First-principles data

formula & space group & method & remark & energy of mixing from KTcO4 and RbTcO4 in the I41/a structure [meV/atom] \\
\hline
ordered Rb0.5K0.5TcO4 & I-4 & WC & doubtful: it includes the strain energy of another functional's geometry & 1.722 \\